Within r2SCAN+U, triclinic Na2V(SO4)F3 (space group No. 2) is found to have a S-site Vzz of -2.63 ×10²¹ V/m², an asymmetry parameter of the electric field gradient at S of 0.93, an abs(CQ) for S of 4.42 MHz and a highest-frequency S NQR line of 2.50 MHz.
Ba2Co5P4 (space group C2/m) was studied in r2SCAN meta-GGA, where its plasma frequency equals 2.26 eV, its Fermi velocity vF (rms) equals 2.71 ×10⁵ m/s, its figure of merit ρ0λ equals 28.3 ×10⁻¹⁶ Ω m², its lowest plasma frequency ωp equals 1.18 eV, its largest intraband plasma frequency equals 3.21 eV and its resistivity–mean free path product along the best axis equals 14.4 ×10⁻¹⁶ Ω m².